[rev-vdW-DF2//r2SCAN+rVV10] initially bare Ru(0001), after adsorbing 4.0 H per nm², 0.76 nm² cell (remark: r2SCAN+rVV10 missed its lab check on level shifts): φ = 5.25 eV, change in surface work function compared with the surface before modification = 0.02 eV
[rev-vdW-DF2] an adlayer of atomic Br on Mo(110), 1.12 nm² cell (remark: at best metastable in rev-vdW-DF2; a forced packing, past saturation): work function of the adsorbate-covered surface at 12.5 per nm² = 5.42 eV, Δq_Bader per adsorbate (mean, negative for electron gain) at 12.5 nm⁻² = -0.38 e